First-principles data

HSE gives a neutral vacant Sc site (next to 1 Ga, 7 Ru and 6 Sc) in Ga1 Ru3 Sc4 (No. 166) (32-atom supercell, referenced to the pure elements) (remark: doubtful: it includes the strain energy of another functional's geometry) a formation energy of 2.6 eV. MACE-MPA-0 (machine-learned potential) predicts that a neutral native Rh interstitial in Ca1 O6 Rh2 (No. 162) (27-atom supercell, referenced to the pure elements) has a formation energy of -1.4 eV.